Computed values

At the r²SCAN level, BaMg2Ag9 (I41/amd) shows a magnetization M of 0.00 μB per atom.